First-principles data

Calculations on Li substituting for Pd in Sr6PdNi (P-31c) (1 in 4) with SevenNet-0 (machine-learned potential) yield a ΔE_sub of 1.89 eV. With MACE-MPA-0+D3(BJ) (machine-learned potential), we obtain for a Zn-for-Ga substitution in AgGaSe2 (AGSe) (P-4m2, #115) (1/8 substitution) a ΔE_sub of 0.25 eV. With r²SCAN, we obtain for an O-for-N substitution in In2NZr6 (Fm-3m, #225) (1/4 substitution) a ΔE_sub of -1.98 eV. Calculations on a Hg-for-Cd substitution (next to 4 Te) in Cd2Mg2SeTe3 (R3m, #160) (1/8 substitution) with GGA-PBEsol yield a ΔE_sub of 0.52 eV. Calculations on a Cl-for-Se substitution (next to 4 Cd) in Cd2HgSe3 (I-4m2, #119) (1/15 substitution) with r²SCAN yield a ΔE_sub of 0.17 eV. Calculations on an Au-for-Ir substitution in InIr2Sc (P4/mmm, #123) (1/16 substitution) with r²SCAN+SOC (remark: doubtful: it includes the strain energy of another functional's geometry) yield a ΔE_sub of 0.43 eV. With GGA-PBEsol, we obtain for an Ag-for-Zn substitution in As2CuO2Y2Zn (P-4m2, #115) (1/4 substitution) (remark: doubtful) a ΔE_sub of 0.91 eV. Calculations on a Na-for-W substitution in epsilon-Fe2N-type tungsten semicarbide (1/18 substitution) with r²SCAN yield a ΔE_sub of 1.47 eV. Calculations on a Mg-for-Ta substitution in TaS2 (tantalum(IV) sulfide) (R-3m, #166) (1/8 substitution) with GGA-PBEsol (remark: doubtful: it includes the strain energy of another functional's geometry) yield a ΔE_sub of 1.24 eV. Calculations on Y at a substitutional site (14-fold site) in β-tungsten (1/32 substitution) with GGA-PBEsol (remark: doubtful) yield a ΔE_sub of 2.58 eV. With MACE-MPA-0 (machine-learned potential), we obtain for Li substituting for Cu (site 2 of 2) in Cu3Sn (I4/mmm) (1 in 24) a ΔE_sub of -0.56 eV. Calculations on As substituting for Te (site 5 of 5) in Bi2Sb2STe5 (Cm) (1 in 15) with PET-OMat-S (machine-learned potential) (remark: doubtful: it includes the strain energy of another functional's geometry) yield a ΔE_sub of 0.81 eV. With r²SCAN, we obtain for Pd substituting for Ag (next to 8 Ag and 4 Ga) in Ag6GaSn (P4/mmm) (1 in 24) (remark: doubtful) a ΔE_sub of -0.66 eV. With r²SCAN+rVV10, we obtain for a Ni-for-Zn substitution in Au3Y4Zn (P4/mmm, #123) (1/4 substitution) (remark: doubtful: it includes the strain energy of another functional's geometry) a ΔE_sub of 0.35 eV. With HSE, we obtain for a Zr-for-Al substitution in 3C-aluminum nitride (1/27 substitution) (remark: doubtful: it includes the strain energy of another functional's geometry) a ΔE_sub of 2.63 eV. Calculations on a Pb-for-Ga substitution (12-fold site) in Cu4Ga6La (P-6m2, #187) (1/18 substitution) with PET-OMat-S (machine-learned potential) yield a ΔE_sub of 1.17 eV.